Ti2WCu4Al in P21/m, (010) slab, d_slab = 5.0 Å by DFT (PBEsol) (remark: doubtful: the average over energy may be far from the value at the Fermi level itself, and can even change the other way) -> mean density of states in a window of roughly ±0.2 eV centred on EF 0.852 states/eV per atom